r2SCAN gives Bi2ZnO4 (space group C2/m) a frequency of the most intense IR-active phonon of 133 cm^-1, an absolute infrared intensity of the most intense band of 1616 km/mol, a total infrared intensity of 5745 km/mol and a maximum polar-mode LO frequency ωLO of 588 cm^-1.
r2SCAN predicts that NaNdS2 (space group R-3m) (600 K) has a lattice thermal conductivity of 1.6 W m-1 K-1, an isotopically pure lattice thermal conductivity of 1.6 W m-1 K-1, a lattice thermal conductivity at a grain size of 100 nm of 1.3 W m-1 K-1, a lattice thermal diffusivity αL of 0.95 mm²/s, a volumetric specific heat at constant volume of 1.67 MJ/(m³ K) and a heat-capacity-weighted anharmonic linewidth-to-frequency ratio in percent of 6.8.
r2SCAN with spin–orbit coupling predicts that p-type carriers in Nb2P4O15 (space group P21) (remark: The holes are so heavy that they may hop rather than move in bands, which the calculation assumes) has a thermopower S with 1e+18 carriers/cm³ at 900 K of 847 uV/K, a thermopower S with 1e+19 carriers/cm³ at 900 K of 649 uV/K, a thermopower S with 1e+20 carriers/cm³ at 900 K of 451 uV/K and a thermopower S with 1e+21 carriers/cm³ at 900 K of 255 uV/K.
r2SCAN predicts that TbNiAl (space group P-62m) has a Drude plasma frequency in the a direction of 2.9 eV and a c-axis plasma frequency of 4.8 eV.